{"formula": "BaMgBiF", "sg": "P4/nmm", "xc": "r²SCAN+rVV10", "square root of the per-axis mean-square displacement (MSD) of Ba at 0 K [angstrom]": 0.040, "square root of the per-axis mean-square displacement (MSD) of Mg at 0 K [angstrom]": 0.060, "square root of the per-axis mean-square displacement (MSD) of Bi at 0 K [angstrom]": 0.036, "square root of the per-axis mean-square displacement (MSD) of F at 0 K [angstrom]": 0.068}
{"formula": "L12 ErPt₃", "xc": "r²SCAN", "square root of the per-axis mean-square displacement (MSD) of Er at 0 K [angstrom]": 0.030, "square root of the per-axis mean-square displacement (MSD) of Pt at 0 K [angstrom]": 0.029}
{"formula": "Al₂BiSb", "sg": "I4̄2d", "xc": "r²SCAN+rVV10", "square root of the per-axis mean-square displacement (MSD) of Al at 0 K [angstrom]": 0.055, "square root of the per-axis mean-square displacement (MSD) of Bi at 0 K [angstrom]": 0.036, "square root of the per-axis mean-square displacement (MSD) of Sb at 0 K [angstrom]": 0.040}
{"formula": "Zr₂NiRuBi₂", "sg": "I4̄2d", "xc": "r²SCAN", "square root of the per-axis mean-square displacement (MSD) of Zr at 0 K [angstrom]": 0.035, "square root of the per-axis mean-square displacement (MSD) of Ni at 0 K [angstrom]": 0.042, "square root of the per-axis mean-square displacement (MSD) of Ru at 0 K [angstrom]": 0.033, "square root of the per-axis mean-square displacement (MSD) of Bi at 0 K [angstrom]": 0.029}
{"formula": "Ca₂MnSbO₆", "sg": "P2₁/m", "xc": "r²SCAN+U", "square root of the per-axis mean-square displacement (MSD) of Ca at 0 K [angstrom]": 0.048, "square root of the per-axis mean-square displacement (MSD) of Mn at 0 K [angstrom]": 0.038, "square root of the per-axis mean-square displacement (MSD) of Sb at 0 K [angstrom]": 0.028, "square root of the per-axis mean-square displacement (MSD) of O at 0 K [angstrom]": 0.057}
{"formula": "ScSnNbO6", "sg": "P42nm", "xc": "r²SCAN", "square root of the per-axis mean-square displacement (MSD) of Sc at 0 K [angstrom]": 0.042, "square root of the per-axis mean-square displacement (MSD) of Sn at 0 K [angstrom]": 0.030, "square root of the per-axis mean-square displacement (MSD) of Nb at 0 K [angstrom]": 0.033, "square root of the per-axis mean-square displacement (MSD) of O at 0 K [angstrom]": 0.054}
{"formula": "Cu₂Mg₇O₉", "sg": "P1̄", "xc": "r²SCAN", "square root of the per-axis mean-square displacement (MSD) of Cu at 0 K [angstrom]": 0.039, "square root of the per-axis mean-square displacement (MSD) of Mg at 0 K [angstrom]": 0.048, "square root of the per-axis mean-square displacement (MSD) of O at 0 K [angstrom]": 0.052}
{"formula": "YNi₄As₂", "sg": "P4₂/mnm", "xc": "r²SCAN", "square root of the per-axis mean-square displacement (MSD) of Y at 0 K [angstrom]": 0.037, "square root of the per-axis mean-square displacement (MSD) of Ni at 0 K [angstrom]": 0.043, "square root of the per-axis mean-square displacement (MSD) of As at 0 K [angstrom]": 0.037}
{"formula": "LaGa₂Al₂", "sg": "I4/mmm", "xc": "r²SCAN", "square root of the per-axis mean-square displacement (MSD) of La at 0 K [angstrom]": 0.037, "square root of the per-axis mean-square displacement (MSD) of Ga at 0 K [angstrom]": 0.044, "square root of the per-axis mean-square displacement (MSD) of Al at 0 K [angstrom]": 0.056}
{"formula": "MgO₂", "sg": "Pa3̄", "xc": "r²SCAN", "square root of the per-axis mean-square displacement (MSD) of Mg at 0 K [angstrom]": 0.048, "square root of the per-axis mean-square displacement (MSD) of O at 0 K [angstrom]": 0.053}
{"formula": "Cs₂Ag₂ThSe₄", "sg": "C2/m", "xc": "r²SCAN+rVV10", "square root of the per-axis mean-square displacement (MSD) of Cs at 0 K [angstrom]": 0.047, "square root of the per-axis mean-square displacement (MSD) of Ag at 0 K [angstrom]": 0.050, "square root of the per-axis mean-square displacement (MSD) of Th at 0 K [angstrom]": 0.032, "square root of the per-axis mean-square displacement (MSD) of Se at 0 K [angstrom]": 0.045}
{"formula": "orthorhombic BaSiO₃", "xc": "r²SCAN", "square root of the per-axis mean-square displacement (MSD) of Ba at 0 K [angstrom]": 0.040, "square root of the per-axis mean-square displacement (MSD) of Si at 0 K [angstrom]": 0.044, "square root of the per-axis mean-square displacement (MSD) of O at 0 K [angstrom]": 0.064}
{"formula": "TmNiSb", "sg": "F4̄3m", "xc": "r²SCAN", "square root of the per-axis mean-square displacement (MSD) of Tm at 0 K [angstrom]": 0.031, "square root of the per-axis mean-square displacement (MSD) of Ni at 0 K [angstrom]": 0.043, "square root of the per-axis mean-square displacement (MSD) of Sb at 0 K [angstrom]": 0.033}
{"formula": "perovskite CaNbO₃", "xc": "r²SCAN", "square root of the per-axis mean-square displacement (MSD) of Ca at 0 K [angstrom]": 0.051, "square root of the per-axis mean-square displacement (MSD) of Nb at 0 K [angstrom]": 0.031, "square root of the per-axis mean-square displacement (MSD) of O at 0 K [angstrom]": 0.057}
{"formula": "Sr₂CaAl₂P₄", "sg": "C2/m", "xc": "r²SCAN", "square root of the per-axis mean-square displacement (MSD) of Sr at 0 K [angstrom]": 0.046, "square root of the per-axis mean-square displacement (MSD) of Ca at 0 K [angstrom]": 0.050, "square root of the per-axis mean-square displacement (MSD) of Al at 0 K [angstrom]": 0.052, "square root of the per-axis mean-square displacement (MSD) of P at 0 K [angstrom]": 0.051}
{"formula": "AgZnRhF₆", "sg": "P3̄1c", "xc": "r²SCAN", "square root of the per-axis mean-square displacement (MSD) of Ag at 0 K [angstrom]": 0.046, "square root of the per-axis mean-square displacement (MSD) of Zn at 0 K [angstrom]": 0.047, "square root of the per-axis mean-square displacement (MSD) of Rh at 0 K [angstrom]": 0.038, "square root of the per-axis mean-square displacement (MSD) of F at 0 K [angstrom]": 0.066}
{"formula": "CaAl₂As₂", "sg": "R3̄m", "xc": "r²SCAN", "square root of the per-axis mean-square displacement (MSD) of Ca at 0 K [angstrom]": 0.053, "square root of the per-axis mean-square displacement (MSD) of Al at 0 K [angstrom]": 0.054, "square root of the per-axis mean-square displacement (MSD) of As at 0 K [angstrom]": 0.042}
{"formula": "Ca₆Sn₂NH", "sg": "Fm3̄m", "xc": "r²SCAN", "square root of the per-axis mean-square displacement (MSD) of Ca at 0 K [angstrom]": 0.055, "square root of the per-axis mean-square displacement (MSD) of Sn at 0 K [angstrom]": 0.041, "square root of the per-axis mean-square displacement (MSD) of N at 0 K [angstrom]": 0.058, "square root of the per-axis mean-square displacement (MSD) of H at 0 K [angstrom]": 0.153}
{"formula": "MgCoGe", "sg": "P4/nmm", "xc": "r²SCAN", "square root of the per-axis mean-square displacement (MSD) of Mg at 0 K [angstrom]": 0.057, "square root of the per-axis mean-square displacement (MSD) of Co at 0 K [angstrom]": 0.040, "square root of the per-axis mean-square displacement (MSD) of Ge at 0 K [angstrom]": 0.039}
{"formula": "Zn₂Fe₃CrO₈", "sg": "R3̄m", "xc": "r²SCAN+U", "square root of the per-axis mean-square displacement (MSD) of Zn at 0 K [angstrom]": 0.040, "square root of the per-axis mean-square displacement (MSD) of Fe at 0 K [angstrom]": 0.039, "square root of the per-axis mean-square displacement (MSD) of Cr at 0 K [angstrom]": 0.036, "square root of the per-axis mean-square displacement (MSD) of O at 0 K [angstrom]": 0.052}
{"formula": "Al₃CrO₆", "sg": "Pc", "xc": "r²SCAN+U", "square root of the per-axis mean-square displacement (MSD) of Al at 0 K [angstrom]": 0.042, "square root of the per-axis mean-square displacement (MSD) of Cr at 0 K [angstrom]": 0.033, "square root of the per-axis mean-square displacement (MSD) of O at 0 K [angstrom]": 0.048}
{"formula": "La2P4O13", "sg": "C2/c", "xc": "r²SCAN", "square root of the per-axis mean-square displacement (MSD) of La at 0 K [angstrom]": 0.033, "square root of the per-axis mean-square displacement (MSD) of P at 0 K [angstrom]": 0.042, "square root of the per-axis mean-square displacement (MSD) of O at 0 K [angstrom]": 0.062}
{"formula": "CsCrCl₃", "sg": "C2/c", "xc": "r²SCAN+U+rVV10", "square root of the per-axis mean-square displacement (MSD) of Cs at 0 K [angstrom]": 0.052, "square root of the per-axis mean-square displacement (MSD) of Cr at 0 K [angstrom]": 0.052, "square root of the per-axis mean-square displacement (MSD) of Cl at 0 K [angstrom]": 0.062}
{"formula": "florenskyite (TiFeP)", "xc": "r²SCAN", "square root of the per-axis mean-square displacement (MSD) of Ti at 0 K [angstrom]": 0.040, "square root of the per-axis mean-square displacement (MSD) of Fe at 0 K [angstrom]": 0.040, "square root of the per-axis mean-square displacement (MSD) of P at 0 K [angstrom]": 0.043}
{"formula": "PtCu3", "sg": "Pm-3m", "xc": "r²SCAN", "square root of the per-axis mean-square displacement (MSD) of Pt at 0 K [angstrom]": 0.030, "square root of the per-axis mean-square displacement (MSD) of Cu at 0 K [angstrom]": 0.042}
{"formula": "wurtz-stannite Ag₂CdGeS₄", "xc": "r²SCAN", "square root of the per-axis mean-square displacement (MSD) of Ag at 0 K [angstrom]": 0.056, "square root of the per-axis mean-square displacement (MSD) of Cd at 0 K [angstrom]": 0.049, "square root of the per-axis mean-square displacement (MSD) of Ge at 0 K [angstrom]": 0.042, "square root of the per-axis mean-square displacement (MSD) of S at 0 K [angstrom]": 0.055}
{"formula": "K₃Lu(PO₄)₂", "sg": "P2₁/m", "xc": "r²SCAN", "square root of the per-axis mean-square displacement (MSD) of K at 0 K [angstrom]": 0.060, "square root of the per-axis mean-square displacement (MSD) of Lu at 0 K [angstrom]": 0.031, "square root of the per-axis mean-square displacement (MSD) of P at 0 K [angstrom]": 0.041, "square root of the per-axis mean-square displacement (MSD) of O at 0 K [angstrom]": 0.063}
{"formula": "LiNiO₂", "sg": "C2/m", "xc": "r²SCAN+U", "square root of the per-axis mean-square displacement (MSD) of Li at 0 K [angstrom]": 0.087, "square root of the per-axis mean-square displacement (MSD) of Ni at 0 K [angstrom]": 0.035, "square root of the per-axis mean-square displacement (MSD) of O at 0 K [angstrom]": 0.053}
{"formula": "ScNiSn", "sg": "Pnma", "xc": "r²SCAN", "square root of the per-axis mean-square displacement (MSD) of Sc at 0 K [angstrom]": 0.049, "square root of the per-axis mean-square displacement (MSD) of Ni at 0 K [angstrom]": 0.047, "square root of the per-axis mean-square displacement (MSD) of Sn at 0 K [angstrom]": 0.037}
{"formula": "Y₅Ge₂O₁₂", "sg": "C2/m", "xc": "r²SCAN", "square root of the per-axis mean-square displacement (MSD) of Y at 0 K [angstrom]": 0.035, "square root of the per-axis mean-square displacement (MSD) of Ge at 0 K [angstrom]": 0.035, "square root of the per-axis mean-square displacement (MSD) of O at 0 K [angstrom]": 0.054}
{"formula": "SrBiO₂(NO₃)", "sg": "Cm", "xc": "r²SCAN", "square root of the per-axis mean-square displacement (MSD) of Sr at 0 K [angstrom]": 0.042, "square root of the per-axis mean-square displacement (MSD) of Bi at 0 K [angstrom]": 0.032, "square root of the per-axis mean-square displacement (MSD) of N at 0 K [angstrom]": 0.060, "square root of the per-axis mean-square displacement (MSD) of O at 0 K [angstrom]": 0.074}
{"formula": "BaAl₂Te₂Se₂", "sg": "Cccm", "xc": "r²SCAN+rVV10", "square root of the per-axis mean-square displacement (MSD) of Ba at 0 K [angstrom]": 0.045, "square root of the per-axis mean-square displacement (MSD) of Al at 0 K [angstrom]": 0.054, "square root of the per-axis mean-square displacement (MSD) of Te at 0 K [angstrom]": 0.042, "square root of the per-axis mean-square displacement (MSD) of Se at 0 K [angstrom]": 0.048}